Task: estimate the transition-state theory on r²SCAN+rVV10 result for (1-ethyl-1,4-cyclohexadiene)(ethylbenzene)ruthenium adsorbed on a-Si$_{3}$N$_{4}$ with 4.3 NH$_{2}$/nm² and 4.3 NH/nm² (1.16 nm² cell, gas at 10 Pa) (remark: not checked against measurements; crowded by its periodic images; one patch of a glass that a learned potential made; the slab has a lower form).
Answer: log10 of the equilibrium fractional coverage by the intact molecule, ignoring reactions (250 °C) -5.4

Task: estimate the transition-state theory on r²SCAN+rVV10 result for MoCl5 adsorbed on a full inhibitor layer of diethyl disulfide (bound by Et2S2 → 2 C2H5S*; 2.6 per nm²) on bare Mo(110) (1.54 nm² cell, gas at 10 Pa) (remark: not checked against measurements; the adsorbed precursor is ionized, so this holds only at about one per cell; with estimated vibrations).
Answer: log10 of the equilibrium fractional coverage by the intact molecule, ignoring reactions (400 °C) 0.0